Simulation summary

formula, symmetry, system, theory, remark, result, expt.
L10 VRh, -, -, vdW-DF-cx, -, density of states within about 0.4 eV of the Fermi energy 1.112 states/eV per atom, -
Sc4CoSb, "C2/c, no. 15", "neutral scandium vacancy defect (v_{Sc}) (12-fold site), supercell size: 24 atoms", r2SCAN, -, greatest distance moved by any host atom 0.244 angstrom, -
iridium (Ir), -, "(0001) slab, roughly 13 Å in thickness, outermost Ir sites occupied by Ru", r2SCAN, -, work function 5.09 eV, -
HgZn2SSe2 (100) surface, "I-4m2, no. 119", 6.0 Å thick film, SevenNet-l3i5 (machine-learned potential), -, surface energy γ 0.29 J/m2, -
Ti2Ta4Nb (010) surface, "P-1, no. 2", 18.3 Å thick film, HSE12s, -, work function 4.02 eV, -
ZrCuSn, "P-6m2, no. 187", -, PET-MAD-S 1.6 (machine-learned potential), -, bulk modulus B 108 GPa, -
Cs5AuBr4, "I4/mmm, no. 139", -, r2SCAN+SOC, doubtful: it includes the strain energy of another functional's geometry, E_f -1.74 eV per atom, -
Pt2Bi3Te, "P-3, no. 147", "bromine replacing tellurium (Br_{Te}), 1 in every 6 substituted", PBEsol, -, substitutional energy 0.60 eV, -
YPd5Sn, "P4/mmm, no. 123", "neutral palladium vacancy defect (v_{Pd}) (12-fold site), supercell size: 28 atoms", r2SCAN, -, density of states within about 0.4 eV of the Fermi energy 0.209 states/eV per atom, -
VGaO2, -, "(11-20) slab, approximately 8 Å thick, indexed in the ordered unit cell, with In on the outermost Ga sites", HSE06, doubtful, largest local magnetic moment (spin contribution) 1.574 μB, -
YPtPdIn (110) surface, "F-43m, no. 216", 4.7 Å thick film, r2SCAN+SOC, -, density of states within about 0.2 eV of the Fermi energy 0.482 states/eV per atom, -
cubic trimagnesium dinitride, -, "cobalt replacing magnesium (Co_{Mg}), 1 in every 24 substituted", HSE06, -, a-axis length 9.904 angstrom; mean distance between the dopant and its 4 nearest neighbours 2.121 angstrom; per-atom volume change ΔV/V_0 -0.452 %, -
Ni3Cu5In4 (10-10) surface, "P-3m1, no. 164", 3.7 Å thick film, HSE06, -, calculated energy gap 0.00 eV, -
thortveitite-type In2Ge2O7, C2/m, "Cr substituting for In, 1 in 6", r2SCAN+rVV10, -, calculated widest gap in the density of states around E_F 1.664 eV; calculated ε(lowest unoccupied) − ε(highest occupied) 1.664 eV, undoped In2Ge2O7 (C2/m): band gap = 4.43 eV
Zr5NbC6 (010) surface, "C2/m, no. 12", 9.8 Å thick film, optPBE-vdW, -, work function 3.39 eV, -
NbAuAl, "P63/mmc, no. 194", -, PBEsol, without LO-TO splitting, highest Γ-point phonon frequency 334 1/cm, -